DFT results

Task: estimate the r²SCAN result for Ca2Mg4SbBi3 (space group P3m1) (on the lattice of Ca2Mg4AsBi3).
Answer: mean electron effective mass 0.32 electron masses